Within r2SCAN+D3, Tm2S3 (Ia-3) (remark: 4f levels left out) is found to have a calculated band-gap energy of 2.60 eV. As measured, Tm2S3 (cubic) has a band gap of 2.43 eV.

Within hybrid DFT (HSE06), BaGd₂ZnO₅ (Pnma, orthorhombic) (at the r2SCAN-D3 optimized geometry) (remark: on the structure from r²SCAN+D3) is found to have an ion-clamped dielectric constant of 4.12.